Computed values

| crystal | case | theory | remark | result |
|---|---|---|---|---|
| heavily iodine-doped β-Ga2O3 (C2/m) with dopants occupying 5.56% of the oxygen sites (3.2×10²¹ atoms/cm³) | neutral dopant superlattice, 3 Ga nearest neighbors, 1 of them tetrahedrally coordinated, lattice fixed at the undoped r2SCAN value, without SOC | TASK on r2SCAN geometries | not checked against measurements; the valence band edge is ill-defined | calculated mean energy of the second-lowest impurity band in the gap (above the valence band edge) 0.62 eV; calculated bottom of the second-lowest impurity band in the gap (above the valence band edge) 0.42 eV; calculated top of the second-lowest impurity band in the gap (above the valence band edge) 0.94 eV; filling of the second-lowest impurity band in the gap 100 %; share on I of the second-lowest impurity band in the gap 38 %; share on I's neighbors of the second-lowest impurity band in the gap 5 % |
| diamond (Fd-3m) with 3.12% of the C atoms replaced by In (5.5×10²¹ cm⁻³) | periodically doped with neutral impurities, r2SCAN cell parameters from before doping, excluding SOC | HSE06 on r2SCAN geometries | not checked against measurements; its carriers are neither clearly free nor bound; the valence band edge is ill-defined | calculated mean energy of the second-lowest impurity band in the gap (above the valence band edge) 0.69 eV; calculated bottom of the second-lowest impurity band in the gap (above the valence band edge) 0.38 eV; calculated top of the second-lowest impurity band in the gap (above the valence band edge) 1.66 eV; filling of the second-lowest impurity band in the gap 96 %; share on In of the second-lowest impurity band in the gap 27 %; share on In's neighbors of the second-lowest impurity band in the gap 37 % |